First-principles data

Cr2 F8 Li1 Na1 in Immm / HSEsol (remark: doubtful: it includes the strain energy of another functional's geometry) / energy of mixing from LiCrF4 and NaCrF4 in the P2/m structure 9.914 meV/atom